trigonal FeCo₉Pd₂ (space group P3m1, no. 156), lattice fixed to that of FeCo₉Ni₂ by PBEsol => S-wave velocity of the polycrystalline material 3.485 km/s, θD from the mean sound velocity 531.6 K
FeNi3Cu4 (space group I4/mmm), at 15 GPa by SevenNet-0 (machine-learned potential) => mean atomic volume 10.6 Å3/atom
orthorhombic BeHg₃Se₂Te₂ (space group Cmm2, no. 35) by HSE06 (remark: doubtful: it includes the strain energy of another functional's geometry) => formation enthalpy -0.35 eV atom⁻¹
SrPdCuZn (space group R3m) by PET-OMat-S (machine-learned potential) => bulk modulus K 47 GPa
Hf2Ti4NiSb (space group Pm), +1.6% biaxial strain in the (100) plane by PBEsol => density of states within about 0.2 eV of the Fermi energy 1.013 states/eV per atom, total energy per atom referenced to zero strain 6.596 meV/atom, mean in-plane stress σ∥ (positive = tensile) 3.728 GPa
trigonal ordered Si₁.₅Sn₀.₅C (space group P3m1, no. 156), at p = 4 GPa by r2SCAN => cell parameter a 3.437 Å, cell length c 17.39 Å, mass density 4.239 g/cm³, mean NN distance 2.003 Å, minimum first-shell coordination distance d_min of C 1.858 Å, longest C–neighbour distance in the first coordination sphere 2.193 Å
rhombohedral Ag₂Cu₂Zn (space group R3̄m, no. 166) by HSE06 => density of states within about 0.2 eV of the Fermi energy 0.257 states/eV per atom
Cd5HgSSe5 (space group P3m1) by PBEsol => mean atomic volume 27.8 Å3/atom
trigonal VGaGe (space group P3₁12, no. 151) by r2SCAN (remark: doubtful: it includes the strain energy of another functional's geometry) => formation enthalpy -0.15 eV atom⁻¹
HfTiZr2O2 (space group P1), at 3 GPa by mBEEF => computed VBM–CBM gap 0.00 eV
tetragonal Co₃In₂ (space group P4/mmm, no. 123) by MACE-MPA-0 (machine-learned potential) => lowest zone-center optical phonon frequency (negative if imaginary) 61.47 cm^-1
PdS2 (space group Pnnm) by HSEsol => density of states within about 0.2 eV of the Fermi energy 0.362 states/eV per atom